Hf on Al's site next to N on O's site in alpha-Al2O3 (space group R-3c) (charge 0, atom: Al with 1 N at 1.84 Å and 5 O at 1.87 to 2.01 Å, 1.8 Å from the defect) was studied in r2SCAN meta-GGA, where its ground-state partial charge on aluminum from Bader analysis equals 2.49 e and its shift in the QTAIM atomic charge of Al from its value in the defect-free crystal equals -0.02 e.
Within r2SCAN meta-GGA, C on As's site next to Te on As's site in zinc-blende AlAs (space group F-43m) (charge 0) is found to have a Q_Al (Bader, single atom at r = 1.4 Å from the defect centre) of 2.04 e, an average Bader charge of 2 Al atoms 2.8 Å from the defect center of 2.06 e, an average Bader charge of 2 Al atoms 3.4 Å from the defect center of 1.97 e, a Q_Al (Bader, single atom at r = 3.8 Å from the defect centre) of 2.06 e, an average Bader charge of 2 As atoms 4.4 Å from the defect center of -1.98 e and a Q_Al (Bader, single atom at r = 4.5 Å from the defect centre) of 1.97 e.
An Al atom (bonded to 3 C, and to N of the surface) of intact adsorbed AlEt3 on TiN(111) with NH adsorbed at 100% of the lattice positions that the next N atoms would occupy (coverage 1.08 per nm²) was studied in r²SCAN on r²SCAN+rVV10 geometries (remark: an idealized termination), where its Bader effective charge of aluminum in the ground state equals 2.29 e.
A surface Al atom (bonded to 9 Al, and to O of the adsorbate; 0.2 Å above the adsorbate-free surface's top heavy atom) beside the adsorbed product of the step AlMe2(OiPr) → AlMe(OiPr)* + Me* on clean Al(111) (coverage 0.91 per nm²) was studied in r²SCAN on r²SCAN+rVV10 geometries (remark: the product may have lower forms), where its Bader effective charge of aluminum in the ground state equals 0.74 e and its final-state partial charge on Al from Bader analysis, including the charge of the core hole equals -0.49 e.
The oxygen–beryllium complex (O_N–Be_Al) in wurtzite aluminum nitride (space group P63mc) (charge 0, atom: Al with 1 O at 1.84 Å and 3 N at 1.87 to 1.88 Å, 1.8 Å from the defect) was studied in r2SCAN meta-GGA, where its ground-state partial charge on aluminum from Bader analysis equals 2.41 e and its shift in the QTAIM atomic charge of Al from its value in the defect-free crystal equals 0.01 e.